Relaxed structures from a DFT study of Mo substituting for Al at the Σ5 (310)[001] symmetric tilt grain boundary in CsCl-type IrAl

They can include metastable forms and reference structures, such as a clean host or a free molecule. Learned potentials proposed many of the starting structures, and made any amorphous part.

A periodic cell (Al77Ir78Mo), relaxed in r2SCAN with the first 24 atoms held:
156
Lattice="8.9808 0 0 0 9.4666 0 0 0 25.6128" pbc="T T T"
Al 1.497 4.186 0
Al 4.49 4.186 0
Al 7.484 4.186 0
Ir 0 9.082 0
Ir 2.994 9.082 0
Ir 5.987 9.082 0
Al 1.497 1.358 1.299
Al 4.49 1.358 1.299
Al 7.484 1.358 1.299
Ir 0 6.044 1.29
Ir 2.994 6.044 1.29
Ir 5.987 6.044 1.29
Al 1.497 7.976 1.957
Al 4.49 7.976 1.957
Al 7.484 7.976 1.957
Al 1.497 7.976 23.656
Al 4.49 7.976 23.656
Al 7.484 7.976 23.656
Al 1.497 1.358 24.313
Al 4.49 1.358 24.313
Al 7.484 1.358 24.313
Ir 0 6.044 24.323
Ir 2.994 6.044 24.323
Ir 5.987 6.044 24.323
Ir 0.003 3.263 2.096
Ir 2.994 3.263 2.097
Ir 5.989 3.26 2.093
Ir 0.001 0.395 3.083
Ir 2.994 0.395 3.084
Ir 5.987 0.395 3.082
Al 1.497 5.179 3.085
Al 4.493 5.179 3.084
Al 7.483 5.179 3.084
Al 1.498 2.359 3.999
Al 4.492 2.359 3.998
Al 7.484 2.359 3.998
Ir 0.001 7.091 4.048
Ir 2.993 7.091 4.049
Ir 5.987 7.091 4.048
Ir 0 4.244 4.997
Ir 2.994 4.244 4.997
Ir 5.988 4.242 4.993
Al 1.497 8.959 4.982
Al 4.491 8.959 4.982
Al 7.484 8.959 4.982
Ir 0.001 1.409 5.906
Ir 2.994 1.409 5.907
Ir 5.988 1.408 5.906
Al 1.497 6.157 5.915
Al 4.492 6.159 5.911
Al 7.483 6.159 5.911
Al 1.497 3.306 6.891
Al 4.491 3.303 6.889
Al 7.485 3.303 6.889
Ir 0.001 8.059 6.897
Ir 2.993 8.059 6.897
Ir 5.988 8.059 6.898
Al 1.497 0.504 7.826
Al 4.488 0.502 7.83
Al 7.488 0.502 7.83
Ir 3.002 5.226 7.807
Ir 5.988 5.221 7.806
Ir 8.973 5.226 7.807
Ir 2.996 2.366 8.759
Ir 5.988 2.37 8.755
Ir 8.98 2.366 8.76
Al 1.497 7.11 8.799
Al 4.503 7.119 8.794
Al 7.472 7.119 8.794
Al 1.497 4.264 9.695
Al 4.5 4.272 9.714
Al 7.476 4.272 9.715
Ir 0.014 9.056 9.735
Ir 2.982 9.056 9.735
Ir 5.988 9.074 9.732
Ir 3.004 6.16 10.659
Ir 5.986 6.207 10.709
Ir 8.969 6.16 10.659
Al 1.498 1.479 10.868
Al 4.483 1.486 10.861
Al 7.494 1.486 10.861
Ir 0.015 3.442 11.511
Ir 2.979 3.442 11.511
Ir 5.987 3.414 11.513
Al 4.482 8.105 11.505
Al 7.494 8.107 11.505
Al 1.498 8.036 11.569
Ir 3.011 0.423 12.807
Ir 5.992 0.378 12.807
Ir 8.971 0.426 12.808
Al 4.487 5.25 12.808
Al 7.49 5.248 12.807
Mo 1.497 5.543 12.806
Al 1.499 8.037 14.045
Ir 0.015 3.444 14.105
Ir 2.981 3.446 14.104
Ir 5.989 3.419 14.103
Al 4.483 8.108 14.111
Al 7.495 8.108 14.111
Al 1.499 1.482 14.744
Al 4.484 1.489 14.752
Al 7.494 1.489 14.752
Ir 5.989 6.211 14.908
Ir 3.006 6.164 14.955
Ir 8.972 6.163 14.955
Al 1.498 4.266 15.92
Al 4.5 4.275 15.901
Al 7.477 4.275 15.901
Ir 0.015 9.059 15.88
Ir 2.982 9.06 15.879
Ir 5.989 9.078 15.883
Al 1.498 7.112 16.814
Al 4.504 7.121 16.82
Al 7.473 7.121 16.82
Ir 0 2.369 16.855
Ir 2.996 2.369 16.855
Ir 5.988 2.373 16.859
Al 1.498 0.507 17.788
Al 4.488 0.504 17.784
Al 7.489 0.504 17.784
Ir 3.003 5.228 17.808
Ir 5.988 5.223 17.809
Ir 8.974 5.228 17.807
Al 1.498 3.308 18.723
Al 4.491 3.305 18.724
Al 7.485 3.305 18.724
Ir 0.002 8.06 18.716
Ir 2.994 8.06 18.717
Ir 5.988 8.061 18.715
Ir 0.001 1.41 19.707
Ir 2.994 1.409 19.707
Ir 5.988 1.409 19.708
Al 1.498 6.158 19.698
Al 4.492 6.16 19.703
Al 7.483 6.16 19.703
Ir 0 4.244 20.616
Ir 2.994 4.244 20.616
Ir 5.987 4.243 20.62
Al 1.497 8.96 20.631
Al 4.491 8.96 20.631
Al 7.484 8.96 20.631
Al 1.497 2.36 21.614
Al 4.492 2.36 21.615
Al 7.483 2.36 21.615
Ir 0.001 7.091 21.564
Ir 2.993 7.091 21.565
Ir 5.987 7.091 21.565
Ir 0 0.394 22.529
Ir 2.993 0.394 22.529
Ir 5.987 0.394 22.53
Al 1.497 5.179 22.527
Al 4.492 5.179 22.529
Al 7.482 5.179 22.529
Ir 0.001 3.262 23.516
Ir 2.993 3.262 23.516
Ir 5.987 3.259 23.52

A periodic cell (Al77Ir78Mo), relaxed in r2SCAN with the first 24 atoms held:
156
Lattice="8.9808 0 0 0 9.4666 0 0 0 25.6128" pbc="T T T"
Al 1.497 4.186 0
Al 4.49 4.186 0
Al 7.484 4.186 0
Ir 0 9.082 0
Ir 2.994 9.082 0
Ir 5.987 9.082 0
Al 1.497 1.358 1.299
Al 4.49 1.358 1.299
Al 7.484 1.358 1.299
Ir 0 6.044 1.29
Ir 2.994 6.044 1.29
Ir 5.987 6.044 1.29
Al 1.497 7.976 1.957
Al 4.49 7.976 1.957
Al 7.484 7.976 1.957
Al 1.497 7.976 23.656
Al 4.49 7.976 23.656
Al 7.484 7.976 23.656
Al 1.497 1.358 24.313
Al 4.49 1.358 24.313
Al 7.484 1.358 24.313
Ir 0 6.044 24.323
Ir 2.994 6.044 24.323
Ir 5.987 6.044 24.323
Ir 0.003 3.264 2.086
Ir 2.994 3.263 2.086
Ir 5.989 3.263 2.086
Ir 0.001 0.4 3.076
Ir 2.993 0.4 3.076
Ir 5.987 0.398 3.075
Al 1.497 5.182 3.081
Al 4.491 5.181 3.081
Al 7.484 5.181 3.081
Al 1.497 2.368 3.99
Al 4.492 2.369 3.988
Al 7.484 2.369 3.988
Ir 0 7.095 4.029
Ir 2.994 7.095 4.029
Ir 5.987 7.095 4.035
Ir 0 4.249 4.986
Ir 2.993 4.249 4.986
Ir 5.987 4.251 4.987
Al 1.497 8.961 4.973
Al 4.491 8.962 4.973
Al 7.484 8.962 4.972
Ir 2.995 1.423 5.89
Ir 5.987 1.42 5.887
Ir 8.979 1.423 5.89
Al 1.497 6.168 5.9
Al 4.49 6.169 5.899
Al 7.485 6.169 5.899
Al 1.497 3.318 6.891
Al 4.494 3.319 6.886
Al 7.481 3.319 6.886
Ir 2.998 8.052 6.857
Ir 5.988 8.063 6.877
Ir 8.977 8.052 6.856
Al 1.497 0.523 7.787
Al 4.494 0.522 7.797
Al 7.481 0.522 7.797
Ir 2.997 5.238 7.8
Ir 5.988 5.246 7.799
Ir 8.978 5.238 7.8
Ir 5.987 2.394 8.748
Ir 0.001 2.392 8.766
Ir 2.993 2.392 8.765
Al 1.497 7.125 8.791
Al 4.489 7.127 8.803
Al 7.486 7.127 8.803
Ir 0.006 9.081 9.636
Ir 2.988 9.082 9.637
Al 4.511 4.336 9.707
Al 7.464 4.336 9.708
Al 1.496 4.35 9.692
Ir 5.987 9.087 9.692
Ir 2.998 6.257 10.734
Ir 5.986 6.254 10.735
Ir 8.974 6.258 10.735
Al 4.485 1.468 10.883
Al 7.49 1.469 10.882
Mo 1.498 1.545 11.012
Ir 5.987 3.438 11.506
Ir 2.995 3.465 11.495
Ir 8.979 3.467 11.497
Al 1.497 8.178 11.498
Al 4.466 8.191 11.507
Al 7.51 8.192 11.507
Al 1.5 5.3 12.825
Al 4.509 5.303 12.831
Al 7.467 5.303 12.831
Ir 5.991 0.408 12.895
Ir 0.055 0.423 12.984
Ir 2.947 0.419 12.984
Ir 3.001 3.412 14.105
Ir 5.989 3.41 14.112
Ir 8.977 3.413 14.105
Al 1.499 8.098 14.144
Al 4.494 8.102 14.129
Al 7.484 8.103 14.129
Al 4.499 1.488 14.823
Al 7.48 1.488 14.823
Al 1.499 1.496 14.868
Ir 2.998 6.199 14.917
Ir 5.989 6.2 14.92
Ir 8.98 6.199 14.917
Al 1.499 4.283 15.893
Al 4.493 4.283 15.901
Al 7.485 4.282 15.901
Ir 3.004 9.049 15.947
Ir 8.974 9.049 15.947
Ir 5.989 9.055 15.933
Al 1.498 7.096 16.828
Al 4.49 7.094 16.827
Al 7.487 7.094 16.827
Ir 0.001 2.374 16.883
Ir 2.996 2.374 16.883
Ir 5.989 2.371 16.884
Al 1.498 0.497 17.819
Al 4.492 0.501 17.819
Al 7.485 0.501 17.818
Ir 0.003 5.214 17.817
Ir 2.994 5.214 17.817
Ir 5.989 5.216 17.816
Al 1.498 3.306 18.744
Al 4.493 3.307 18.745
Al 7.484 3.307 18.745
Ir 0.001 8.047 18.738
Ir 2.995 8.047 18.738
Ir 5.988 8.049 18.731
Ir 0.001 1.407 19.727
Ir 2.994 1.407 19.727
Ir 5.988 1.405 19.729
Al 1.498 6.153 19.711
Al 4.491 6.153 19.709
Al 7.485 6.153 19.709
Ir 0 4.24 20.633
Ir 2.994 4.24 20.633
Ir 5.987 4.241 20.632
Al 1.497 8.951 20.642
Al 4.491 8.951 20.641
Al 7.485 8.951 20.641
Al 1.498 2.359 21.627
Al 4.491 2.359 21.628
Al 7.484 2.359 21.628
Ir 0 7.087 21.575
Ir 2.994 7.087 21.574
Ir 5.987 7.086 21.572
Ir 0 0.392 22.538
Ir 2.993 0.392 22.538
Ir 5.987 0.39 22.539
Al 1.497 5.178 22.536
Al 4.491 5.177 22.536
Al 7.484 5.177 22.536
Ir 0.001 3.26 23.527
Ir 2.993 3.26 23.527
Ir 5.987 3.259 23.526

A periodic cell (Al77Ir78Mo), relaxed in r2SCAN with the first 24 atoms held:
156
Lattice="8.9808 0 0 0 9.4666 0 0 0 25.6128" pbc="T T T"
Al 1.497 4.186 0
Al 4.49 4.186 0
Al 7.484 4.186 0
Ir 0 9.082 0
Ir 2.994 9.082 0
Ir 5.987 9.082 0
Al 1.497 1.358 1.299
Al 4.49 1.358 1.299
Al 7.484 1.358 1.299
Ir 0 6.044 1.29
Ir 2.994 6.044 1.29
Ir 5.987 6.044 1.29
Al 1.497 7.976 1.957
Al 4.49 7.976 1.957
Al 7.484 7.976 1.957
Al 1.497 7.976 23.656
Al 4.49 7.976 23.656
Al 7.484 7.976 23.656
Al 1.497 1.358 24.313
Al 4.49 1.358 24.313
Al 7.484 1.358 24.313
Ir 0 6.044 24.323
Ir 2.994 6.044 24.323
Ir 5.987 6.044 24.323
Ir 0.002 3.26 2.091
Ir 2.996 3.26 2.091
Ir 5.989 3.259 2.09
Ir 0.001 0.393 3.082
Ir 2.993 0.393 3.082
Ir 5.987 0.392 3.077
Al 1.497 5.173 3.079
Al 4.491 5.175 3.079
Al 7.484 5.175 3.079
Al 1.497 2.357 3.993
Al 4.489 2.356 3.99
Al 7.486 2.356 3.99
Ir 0.002 7.084 4.038
Ir 2.992 7.084 4.038
Ir 5.987 7.084 4.038
Ir 0 4.236 4.99
Ir 2.994 4.237 4.99
Ir 5.987 4.237 4.987
Al 4.49 8.949 4.973
Al 7.485 8.949 4.973
Al 1.497 8.951 4.976
Ir 0.001 1.405 5.904
Ir 2.993 1.405 5.904
Ir 5.987 1.404 5.89
Al 1.497 6.148 5.906
Al 4.489 6.152 5.899
Al 7.485 6.152 5.898
Al 1.497 3.304 6.893
Al 4.491 3.3 6.881
Al 7.483 3.301 6.881
Ir 0.001 8.039 6.879
Ir 2.993 8.039 6.879
Ir 5.987 8.041 6.875
Al 1.497 0.495 7.807
Al 4.494 0.488 7.794
Al 7.48 0.489 7.795
Ir 2.998 5.218 7.813
Ir 5.987 5.223 7.798
Ir 8.975 5.219 7.813
Ir 5.987 2.362 8.74
Ir 3.001 2.37 8.771
Ir 8.973 2.37 8.771
Al 1.497 7.107 8.808
Al 4.491 7.106 8.803
Al 7.481 7.106 8.803
Al 4.521 4.311 9.71
Al 7.452 4.311 9.71
Ir 2.999 9.068 9.693
Ir 5.987 9.06 9.682
Ir 8.975 9.068 9.693
Mo 1.495 4.268 9.881
Ir 5.984 6.238 10.735
Ir 3.005 6.243 10.764
Ir 8.965 6.244 10.759
Al 1.498 1.434 10.895
Al 4.526 1.437 10.853
Al 7.449 1.437 10.852
Ir 3.072 3.367 11.533
Ir 5.987 3.406 11.504
Ir 8.901 3.366 11.534
Al 1.497 8.174 11.526
Al 4.506 8.179 11.53
Al 7.469 8.177 11.53
Al 4.514 5.293 12.84
Al 7.464 5.294 12.84
Ir 0.001 0.42 12.897
Ir 3 0.421 12.897
Ir 5.991 0.417 12.901
Al 1.499 5.315 12.862
Ir 0.01 3.444 14.106
Ir 2.989 3.444 14.106
Ir 5.99 3.432 14.111
Al 1.5 8.133 14.132
Al 4.491 8.126 14.131
Al 7.488 8.126 14.131
Al 1.499 1.509 14.803
Al 4.492 1.511 14.804
Al 7.487 1.51 14.804
Ir 0.003 6.229 14.923
Ir 2.995 6.229 14.923
Ir 5.99 6.225 14.917
Al 1.499 4.316 15.918
Al 4.493 4.306 15.901
Al 7.486 4.306 15.901
Ir 0.002 9.083 15.924
Ir 2.996 9.083 15.925
Ir 5.989 9.081 15.923
Al 1.499 7.12 16.826
Al 4.493 7.119 16.825
Al 7.485 7.119 16.825
Ir 0.005 2.396 16.872
Ir 2.993 2.396 16.872
Ir 5.989 2.393 16.874
Al 1.498 0.523 17.811
Al 4.492 0.523 17.81
Al 7.486 0.523 17.81
Ir 0 5.235 17.817
Ir 2.997 5.235 17.817
Ir 5.989 5.235 17.813
Al 1.498 3.322 18.741
Al 4.492 3.321 18.738
Al 7.485 3.321 18.738
Ir 0.001 8.068 18.728
Ir 2.995 8.068 18.728
Ir 5.988 8.068 18.727
Ir 0.001 1.42 19.721
Ir 2.995 1.42 19.721
Ir 5.988 1.42 19.722
Al 1.498 6.167 19.708
Al 4.492 6.168 19.708
Al 7.484 6.167 19.708
Ir 0 4.251 20.63
Ir 2.994 4.251 20.63
Ir 5.988 4.251 20.629
Al 1.497 8.964 20.638
Al 4.492 8.964 20.638
Al 7.484 8.964 20.638
Al 1.497 2.367 21.625
Al 4.491 2.367 21.625
Al 7.485 2.367 21.625
Ir 0.001 7.096 21.571
Ir 2.994 7.096 21.571
Ir 5.988 7.096 21.571
Ir 0.001 0.397 22.535
Ir 2.994 0.397 22.535
Ir 5.987 0.397 22.535
Al 1.497 5.181 22.534
Al 4.491 5.181 22.533
Al 7.484 5.182 22.533
Ir 0 3.262 23.526
Ir 2.994 3.262 23.526
Ir 5.987 3.262 23.526

A periodic cell (Al77Ir78Mo), relaxed in r2SCAN with the first 24 atoms held:
156
Lattice="8.9808 0 0 0 9.4666 0 0 0 25.6128" pbc="T T T"
Al 1.497 4.186 0
Al 4.49 4.186 0
Al 7.484 4.186 0
Ir 0 9.082 0
Ir 2.994 9.082 0
Ir 5.987 9.082 0
Al 1.497 1.358 1.299
Al 4.49 1.358 1.299
Al 7.484 1.358 1.299
Ir 0 6.044 1.29
Ir 2.994 6.044 1.29
Ir 5.987 6.044 1.29
Al 1.497 7.976 1.957
Al 4.49 7.976 1.957
Al 7.484 7.976 1.957
Al 1.497 7.976 23.656
Al 4.49 7.976 23.656
Al 7.484 7.976 23.656
Al 1.497 1.358 24.313
Al 4.49 1.358 24.313
Al 7.484 1.358 24.313
Ir 0 6.044 24.323
Ir 2.994 6.044 24.323
Ir 5.987 6.044 24.323
Ir 0.001 3.262 2.093
Ir 2.994 3.262 2.093
Ir 5.988 3.261 2.088
Ir 0 0.393 3.076
Ir 2.994 0.393 3.076
Ir 5.987 0.393 3.075
Al 1.497 5.178 3.082
Al 4.49 5.177 3.081
Al 7.484 5.178 3.081
Al 1.497 2.361 3.99
Al 4.493 2.361 3.989
Al 7.482 2.36 3.989
Ir 0 7.086 4.038
Ir 2.994 7.086 4.038
Ir 5.987 7.086 4.038
Ir 0 4.242 4.992
Ir 2.994 4.242 4.992
Ir 5.987 4.241 4.988
Al 1.496 8.951 4.971
Al 4.491 8.952 4.972
Al 7.483 8.952 4.971
Ir 2.995 1.409 5.887
Ir 5.987 1.407 5.891
Ir 8.979 1.409 5.887
Al 1.496 6.153 5.91
Al 4.489 6.154 5.907
Al 7.485 6.154 5.907
Al 1.497 3.306 6.885
Al 4.492 3.302 6.883
Al 7.482 3.302 6.883
Ir 2.998 8.048 6.87
Ir 5.987 8.045 6.877
Ir 8.975 8.048 6.869
Al 1.497 0.506 7.779
Al 4.496 0.501 7.801
Al 7.477 0.501 7.8
Ir 3.001 5.214 7.815
Ir 5.987 5.218 7.806
Ir 8.973 5.214 7.815
Ir 2.995 2.366 8.743
Ir 8.979 2.365 8.743
Ir 5.987 2.37 8.751
Al 1.496 7.091 8.776
Al 4.496 7.105 8.801
Al 7.476 7.105 8.8
Al 1.496 4.273 9.717
Al 4.503 4.28 9.72
Al 7.47 4.28 9.72
Ir 0.032 9.052 9.659
Ir 2.96 9.053 9.66
Ir 5.987 9.062 9.696
Ir 2.991 6.204 10.715
Ir 5.985 6.223 10.734
Ir 8.979 6.204 10.714
Al 1.496 1.491 10.831
Al 4.487 1.479 10.834
Al 7.488 1.479 10.834
Ir 2.999 3.42 11.514
Ir 5.987 3.413 11.521
Ir 8.973 3.42 11.514
Al 4.471 8.189 11.501
Al 7.502 8.191 11.501
Mo 1.493 8.098 11.652
Al 1.499 5.296 12.842
Al 4.502 5.276 12.816
Al 7.476 5.274 12.817
Ir 5.989 0.483 12.866
Ir 3.003 0.563 12.862
Ir 8.976 0.565 12.867
Ir 3.002 3.438 14.106
Ir 5.989 3.432 14.107
Ir 8.977 3.437 14.106
Al 1.501 8.139 14.141
Al 4.484 8.167 14.107
Al 7.497 8.167 14.107
Al 1.499 1.516 14.809
Al 4.491 1.511 14.822
Al 7.486 1.512 14.822
Ir 3.013 6.222 14.914
Ir 5.991 6.235 14.888
Ir 8.968 6.223 14.912
Al 1.499 4.312 15.892
Al 4.496 4.314 15.897
Al 7.483 4.314 15.897
Ir 0.004 9.075 15.932
Ir 2.995 9.075 15.933
Ir 5.99 9.077 15.917
Al 1.499 7.114 16.816
Al 4.495 7.116 16.813
Al 7.484 7.116 16.813
Ir 0.003 2.392 16.876
Ir 2.995 2.392 16.876
Ir 5.989 2.393 16.875
Al 1.499 0.52 17.815
Al 4.494 0.519 17.811
Al 7.484 0.519 17.811
Ir 0.004 5.233 17.815
Ir 2.994 5.232 17.816
Ir 5.989 5.236 17.81
Al 1.498 3.321 18.738
Al 4.492 3.321 18.737
Al 7.485 3.321 18.737
Ir 0.002 8.062 18.732
Ir 2.995 8.062 18.732
Ir 5.989 8.065 18.726
Ir 0.001 1.419 19.724
Ir 2.995 1.419 19.724
Ir 5.988 1.419 19.724
Al 1.498 6.165 19.707
Al 4.492 6.166 19.705
Al 7.485 6.167 19.705
Ir 0 4.25 20.631
Ir 2.994 4.25 20.631
Ir 5.988 4.251 20.628
Al 1.498 8.961 20.637
Al 4.492 8.962 20.636
Al 7.485 8.962 20.636
Al 1.498 2.367 21.626
Al 4.492 2.367 21.625
Al 7.484 2.367 21.625
Ir 0 7.095 21.573
Ir 2.994 7.095 21.573
Ir 5.988 7.095 21.571
Ir 0 0.397 22.536
Ir 2.994 0.396 22.536
Ir 5.987 0.395 22.536
Al 1.497 5.182 22.533
Al 4.491 5.182 22.533
Al 7.484 5.182 22.533
Ir 0.001 3.263 23.527
Ir 2.994 3.263 23.527
Ir 5.988 3.262 23.526

A slab (Al77Ir78Mo), relaxed in r2SCAN with the first 24 atoms held:
156
Lattice="8.9808 0 0 0 9.4666 0 0 0 38.58" pbc="T T F"
Al 1.499 7.913 16.852
Al 4.492 7.913 16.852
Al 7.486 7.913 16.852
Al 1.499 1.309 17.515
Al 4.492 1.309 17.515
Al 7.486 1.309 17.515
Ir 0.002 5.98 17.542
Ir 2.995 5.98 17.542
Ir 5.989 5.98 17.542
Al 1.499 4.112 18.808
Al 4.492 4.112 18.808
Al 7.486 4.112 18.808
Ir 0.002 9.014 18.815
Ir 2.995 9.014 18.815
Ir 5.989 9.014 18.815
Al 1.499 1.297 20.113
Al 4.492 1.297 20.113
Al 7.486 1.297 20.113
Ir 0.002 5.979 20.097
Ir 2.995 5.979 20.097
Ir 5.989 5.979 20.097
Al 1.499 7.908 20.777
Al 4.492 7.908 20.777
Al 7.486 7.908 20.777
Al 1.501 5.066 6.49
Al 4.495 5.066 6.49
Al 7.488 5.066 6.49
Ir 0.005 3.242 7.344
Ir 2.999 3.242 7.344
Ir 5.993 3.242 7.344
Al 1.5 1.298 8.037
Al 4.494 1.298 8.037
Al 7.488 1.298 8.037
Ir 0.003 6.148 8.19
Ir 2.997 6.148 8.19
Ir 5.991 6.148 8.191
Al 1.5 4.261 9.109
Al 4.494 4.261 9.109
Al 7.488 4.262 9.109
Ir 0.002 8.996 9.114
Ir 2.995 8.996 9.114
Ir 5.989 8.996 9.114
Al 1.5 7.114 9.977
Al 4.493 7.114 9.977
Al 7.487 7.114 9.977
Ir 0.004 2.337 10.097
Ir 2.997 2.337 10.098
Ir 5.991 2.337 10.097
Al 1.5 0.415 10.93
Al 4.493 0.415 10.93
Al 7.487 0.414 10.93
Ir 0.003 5.187 11.027
Ir 2.997 5.187 11.027
Ir 5.99 5.187 11.027
Al 1.5 3.264 11.929
Al 4.493 3.264 11.929
Al 7.487 3.264 11.929
Ir 0.003 7.991 11.964
Ir 2.996 7.991 11.964
Ir 5.99 7.991 11.965
Ir 0.002 1.347 12.907
Ir 2.996 1.347 12.907
Ir 5.99 1.347 12.907
Al 1.499 6.108 12.904
Al 4.493 6.108 12.904
Al 7.487 6.108 12.904
Ir 0.003 4.191 13.833
Ir 2.996 4.191 13.833
Ir 5.99 4.191 13.833
Al 1.499 8.907 13.83
Al 4.493 8.907 13.83
Al 7.486 8.907 13.83
Al 1.499 2.3 14.8
Al 4.493 2.3 14.8
Al 7.487 2.3 14.8
Ir 0.002 7.036 14.795
Ir 2.996 7.036 14.795
Ir 5.989 7.036 14.795
Ir 0.002 0.339 15.743
Ir 2.996 0.339 15.743
Ir 5.989 0.339 15.743
Al 1.499 5.124 15.733
Al 4.492 5.124 15.733
Al 7.486 5.124 15.733
Ir 0.002 3.208 16.715
Ir 2.996 3.208 16.715
Ir 5.99 3.208 16.715
Ir 0.003 3.202 20.904
Ir 2.995 3.202 20.904
Ir 5.989 3.202 20.903
Ir 0.002 0.33 21.892
Ir 2.995 0.33 21.892
Ir 5.989 0.331 21.892
Al 1.499 5.121 21.894
Al 4.492 5.121 21.894
Al 7.486 5.121 21.894
Al 1.499 2.294 22.811
Al 4.492 2.296 22.81
Al 7.487 2.296 22.81
Ir 0.003 7.03 22.858
Ir 2.995 7.03 22.858
Ir 5.989 7.031 22.855
Ir 0.003 4.185 23.79
Ir 2.995 4.185 23.789
Ir 5.989 4.185 23.787
Al 1.499 8.892 23.811
Al 4.491 8.891 23.808
Al 7.487 8.892 23.808
Ir 0.001 1.347 24.715
Ir 2.997 1.346 24.715
Ir 5.989 1.347 24.714
Al 1.499 6.101 24.738
Al 4.493 6.101 24.735
Al 7.487 6.101 24.735
Al 1.499 3.263 25.676
Al 4.497 3.268 25.673
Al 7.483 3.268 25.673
Ir 0.001 7.986 25.715
Ir 2.997 7.985 25.715
Ir 5.989 7.986 25.707
Ir 0.001 5.149 26.613
Ir 2.997 5.149 26.612
Ir 5.99 5.156 26.607
Al 1.5 0.428 26.666
Al 4.495 0.425 26.657
Al 7.484 0.425 26.657
Ir 0 2.354 27.547
Ir 2.999 2.355 27.547
Ir 5.99 2.357 27.539
Al 1.5 7.046 27.664
Al 4.498 7.039 27.665
Al 7.481 7.039 27.665
Ir 0.001 8.98 28.524
Ir 2.999 8.98 28.524
Ir 5.99 8.969 28.509
Al 1.499 4.303 28.602
Al 4.498 4.299 28.596
Al 7.482 4.3 28.596
Al 4.523 1.431 29.474
Al 7.457 1.431 29.474
Ir 0 6.174 29.484
Ir 3 6.173 29.484
Ir 5.99 6.175 29.486
Mo 1.501 1.486 29.635
Ir 5.99 3.322 30.394
Ir 8.955 3.349 30.451
Ir 3.022 3.351 30.451
Al 1.5 7.924 30.581
Al 4.498 7.907 30.595
Al 7.482 7.907 30.596
Ir 3.035 0.433 31.308
Ir 5.989 0.407 31.27
Ir 8.945 0.432 31.306
Al 4.554 2.261 32.146
Al 7.426 2.261 32.147
Al 1.498 2.297 32.242
